DFT results

r²SCAN gives SnO2:Bi (P42/mnm, 6.25% of the Sn sublattice, [Bi] = 1.7×10²¹ cm⁻³) (regularly spaced neutral dopants, constrained to the pristine r2SCAN cell) (remark: not checked against measurements) a mean linear lattice strain if the cell were freed of 0.541 %, a lattice strain along c if the cell were freed of 0.623 %, a lattice strain perpendicular to c if the cell were freed of 0.500 %, a linear lattice strain per dopant density of 3.14 Å³ and a theoretical change in the band gap from the dopants' lattice strain alone of -0.192 eV. PBE0-D3(BJ) predicts that gaseous [Ba(NMe2)2]2 has a shortest Ba-N distance (centre to ligand) of 2.439 Å, a longest Ba-N distance (centre to ligand) of 3.010 Å, an intrinsic atomic orbital charge on the central Ba of 1.88 e, a Bader charge on the central Ba of 1.53 e and a distance between the two central atoms of 3.646 Å. RPBE//r2SCAN+rVV10 predicts that the reaction Zn(CH3)2(g) + H* → ZnCH3* + CH4(g) (exchange with a surface group; the molecule's C atom bonds to the surface group's H atom, and the rest of the molecule stays on the surface) at a surface P atom on H-covered GaP(001)-2×2 (one H on each dimer, 1.18 nm² cell) (remark: not checked against measurements) has an adsorption energy before reaction (negative if bound) of 0.37 eV, a reaction energy (from the separated reactants to the separated products) of -0.97 eV, a reaction energy (from the separated reactants to the adsorbed products, before desorption) of -0.86 eV and a desorption energy of the gaseous product of -0.10 eV. LDA predicts that wz-AlN:Mg,Ti with 12.5% Mg and 12.5% Ti as percentages of all cation sites (relaxed lattice parameters and positions (zero stress), one Al36Mg6Ti6N48 SQS, no configurational averaging) (remark: the same calculation in r2SCAN+rVV10 missed its lab check) has an optical permittivity perpendicular to c of 5.12 and an optical permittivity along c of 5.55. ωB97M-V without VV10//ωB97X-D3(BJ) predicts that gaseous Se(SMe)2 (name: bis(methanethiolato)selenium) has a dipole moment of 0.92 D. a collision-limit estimate on ωB97M-V//PBE0-D3(BJ) gives the gas-phase reaction GeH2(NMe2)2 → GeH(NMe2)2 + H (remark: not checked against measurements) a log10 of an upper bound on the high-pressure rate constant in s⁻¹ (200 °C) of -19.8, a log10 of an upper bound on the high-pressure rate constant in s⁻¹ (300 °C) of -13.3 and a log10 of an upper bound on the high-pressure rate constant in s⁻¹ (400 °C) of -8.8. r²SCAN gives polar Pca2₁ HfO2 containing La on 6.25% of cation sites together with compensating O-site vacancies on 1.56% of O sites ((111) thin film under +1% epitaxial strain, equal biaxial, one Hf30La2O63 SQS supercell, single-domain, Cartesian 1 along the longest lattice vector of the polar cell, 3 along +P with fluorite as the zero of polarization) (remark: not checked against measurements) an elastic constant C11 of 298 GPa, an elastic constant C22 of 365 GPa, an elastic constant C33 of 369 GPa, an elastic constant C23 of 117 GPa, an elastic constant C13 of 84 GPa and an elastic constant C12 of 110 GPa. r2SCAN with spin–orbit coupling + Boltzmann transport predicts that CrB-type niobium monoboride [Cmcm, orthorhombic] (remark: the same calculation in r2SCAN missed its lab check) has a phonon-limited resistivity at 373 K (along a) of 17.7 μΩ cm, a phonon-limited resistivity at 373 K (along b) of 12.3 μΩ cm, a phonon-limited resistivity at 373 K (along c) of 11.6 μΩ cm and a phonon-limited resistivity at 373 K (averaged over directions) of 13.4 μΩ cm.